* Mn3Al2Ge [Cmmm], face: (1 3 1): r²SCAN γ_(131) for the most stable termination 0.99 J m-2, work function of the most stable (131) termination 4.28 eV
* Mg<sub>2</sub>Pd<sub>3</sub>Au [Cmmm], face: (1 3 1): r2SCAN+rVV10 γ_(131) for the most stable termination 1.48 J m-2, work function of the most stable (131) termination 4.49 eV